DFT results

WCr8 [I4/mmm] / PET-OMat-S (machine-learned potential) / formation energy: 0.04 eV per atom
Ga3RhSc4 [#123] / r2SCAN+SOC (remark: doubtful: it includes the strain energy of another functional's geometry) / formation energy: -0.77 eV per atom
InPd7Sb2 [#139] / SOGGA (remark: doubtful: it includes the strain energy of another functional's geometry) / formation energy: -0.43 eV per atom
MgIn2ZnSn2 [Ibam] / HSE06 (remark: doubtful: it includes the strain energy of another functional's geometry) / formation energy: 0.01 eV per atom
GaMg2PN4 [#31] / r2SCAN+D3(BJ)-ATM / formation energy: -1.02 eV per atom
Sn2FeSr3O9 [#164] / PBEsol / formation energy: -2.19 eV per atom
Hf6CN [P312] / RPA@r2SCAN / formation energy: -0.69 eV per atom
Ta3V5Mo4Os4 [P-43m] / LDA (remark: doubtful: it includes the strain energy of another functional's geometry) / formation energy: -0.25 eV per atom
Bi2YLa3Sb2 [#65] / HSE06 (remark: doubtful: it includes the strain energy of another functional's geometry) / formation energy: -1.37 eV per atom
CuHf3C [#63] / PET-OMAD-S (machine-learned potential) / formation energy: -0.51 eV per atom
SrTa4O11 [P6322] / r2SCAN+D3(BJ) / formation energy: -3.23 eV per atom
SnScSr [#129] / PET-OMAD-S (machine-learned potential) / formation energy: -0.62 eV per atom
In5Cl3I2 [C2/m] / LDA (remark: doubtful: it includes the strain energy of another functional's geometry) / formation energy: -0.82 eV per atom
SnInMg2Ba8 [#139] / BLYP (remark: doubtful: it includes the strain energy of another functional's geometry) / formation energy: -0.24 eV per atom
RuTiP [#189] / r2SCAN / formation energy: -1.11 eV per atom
HgCdBe6S8 [#216] / PET-MAD-S 1.6 (machine-learned potential) / formation energy: -0.97 eV per atom
SrLiAs [#62] / HSE06 / formation energy: -1.15 eV per atom
Cu4ScP2 [#166] / LDA (remark: doubtful: it includes the strain energy of another functional's geometry) / formation energy: -0.49 eV per atom
Sn3HfS8 [#166] / PBEsol / formation energy: -0.67 eV per atom
Lu4Te3O4 [#12] / r2SCAN / formation energy: -2.79 eV per atom
CoGe2 [#140] / BLYP (remark: doubtful: it includes the strain energy of another functional's geometry) / formation energy: 0.22 eV per atom
Hf3S4SeTe [#8], sheet, 1 layer / r2SCAN+D3(BJ)-ATM / formation energy: -1.61 eV per atom
Cs2AgAuCl4F2 [Fmmm] / OFR2 (remark: doubtful: it includes the strain energy of another functional's geometry) / formation energy: -1.39 eV per atom
La4N2O [#166] / MACE-MPA-0 (machine-learned potential) / formation energy: -1.70 eV per atom
SnGe2S3 [#11] / MACE-MPA-0 (machine-learned potential) (remark: doubtful: it relaxed to a cell whose proportions differ from the given one's by over 8%) / formation energy: -0.30 eV per atom
Pt4Sn [I4/m] / r2SCAN+SOC (remark: doubtful: it includes the strain energy of another functional's geometry) / formation energy: -0.19 eV per atom
Rh20Cr3V [#42] / HSE06 / formation energy: 0.04 eV per atom
In4Al4PNAs6 [I-42m] / TM (remark: doubtful: it includes the strain energy of another functional's geometry) / formation energy: -0.22 eV per atom
BiSbSe2Te [#11], sheet, 1 layer / PET-MAD-S 1.6 (machine-learned potential) (remark: doubtful: it includes the strain energy of another functional's geometry) / formation energy: -0.26 eV per atom
ordered Ba0.75Sr0.25O2 [#71] / PBEsol / formation energy: -1.97 eV per atom
YLa4Se5 [#87] / HSE06 (remark: doubtful: it includes the strain energy of another functional's geometry) / formation energy: -2.15 eV per atom
L12 Al3Ti / BLYP (remark: doubtful: it includes the strain energy of another functional's geometry) / formation energy: -0.36 eV per atom [measured: Al3Ti (I4/mmm): formation enthalpy -34 kcal/mol]